DFT results

Crystal; Symmetry; Method; Remark; Result
B5N2P2As; Imm2, orthorhombic; mBJ; -; hole mass (harmonic mean over directions) 0.353 m_e
Sn2Ge4Se2TeS3; Cm, monoclinic; HSE06; doubtful: it relaxed to a cell whose proportions differ from the given one's by over 8%; formation energy -0.19 eV/atom
LaCoGe; P4/nmm, tetragonal; PBEsol+SOC; -; "density of states within about 0.4 eV of the Fermi level 0.903 states/eV per atom; largest spin moment on one atom 0.702 μB; largest orbital moment on one atom, in size 0.043 μB"
Li3Ta2NbO9; Cmmm, orthorhombic; PBEsol; doubtful; hole mass (harmonic mean over directions) 1.650 m_e